HSE06@PBE gives a ZrO2(100) slab in Pca21 (5.3 Å thick layer) a calculated band gap Eg of 5.66 eV. In the lab, ZrO2 (phase not stated) shows a band gap of 5.8 eV (gate oxide).